Computed values

formula	space group	theory	bulk modulus [GPa]
Ni4SiGe3	Pmn21, orthorhombic	PET-OMat-S (machine-learned potential)	140